First-principles data

Compound & Case & Functional & Remark & Result \\
\hline
Me-amd → CH3NC(CH3)NCH2 + H step, all species adsorbed, on the Al/Ru-terminated (110) surface of RuAl & Me-amd: N,N'-dimethylacetamidinate & r²SCAN+rVV10//rev-vdW-DF2 & the same calculation in rev-vdW-DF2 missed its lab check; the slab's lower magnetic state isn't used & activation barrier from the adsorbed reactant 0.38 eV \\
reaction Ru(CH2CHCHCH2)(PhEt)* → Ru(PhEt)* + CH2CHCHCH2* on Ru(10-15) precovered with 1.2 PhEt per nm² & 1.69 nm² cell, PhEt: ethylbenzene & RPBE//rev-vdW-DF2 & an adsorbate's ring lies on the surface, and has nearly left its metal; the barrier may be too high, as the path starts above the reactants' lowest state; the saddle has no imaginary mode on a rigid slab & activation barrier from the adsorbed reactant 0.41 eV \\
the reaction Pt(CH3)2(CO)2* → Pt(CH3)(CO)2* + CH3* on Si-terminated PtSi(011) (axes b < a < c) precovered with 2.5 H per nm² & 1.58 nm² cell & rev-vdW-DF2 & this method missed its lab check on clean surfaces' barriers; it may split as it lands & activation barrier from the adsorbed reactant 0.17 eV \\
dissociation of adsorbed CH4 into CH3* and H* on Al-terminated NiAl(100) & - & RPBE//rev-vdW-DF2 & - & activation barrier from the adsorbed reactant 1.18 eV; energy of the transition state relative to the gas-phase reactant 1.22 eV \\
dissociation of adsorbed WF6 into adsorbed WF5 and F on H-covered, Si-terminated tetragonal WSi2(112) (7.2 H nm⁻²) & 1.24 nm² cell & r²SCAN+rVV10//rev-vdW-DF2 & the same calculation in rev-vdW-DF2 missed its lab check on clean surfaces' barriers; the layer rearranges into a higher form than its reference, and a lower one may exist; only an estimate, as no saddle converged & activation barrier from the adsorbed reactant 0.69 eV \\
HCHO* → CH2* + O* step on the (001) face of Al/Cu-terminated η2-CuAl, indexed with b < c < a & - & RPBE//rev-vdW-DF2 & - & activation barrier from the adsorbed reactant 1.03 eV; energy of the transition state relative to the gas-phase reactant -0.56 eV \\
reaction Sc(cyclo[C(CH2)CHCHCHCH])(MeCp)2* → Sc(MeCp)2* + cyclo[C(CH2)CHCHCHCH]* on Sc/Si-terminated ScSi(010) (axes c < a < b) & - & rev-vdW-DF2 & this method missed its lab check; an adsorbate's ring lies on the surface, and has nearly left its metal & activation barrier from the adsorbed reactant 0.50 eV \\
(CH3)3CNH2(ads) → (CH3)3CNH(ads) + H(ads) on Mo(110) at a NH precoverage of 10.7 nm⁻² & 1.12 nm² cell & rev-vdW-DF2 & this method missed its lab check on clean surfaces' barriers & activation barrier from the adsorbed reactant 1.15 eV; energy of the transition state relative to the gas-phase reactant 0.53 eV; energy of the transition state less that on the clean surface, both relative to the gas 1.19 eV \\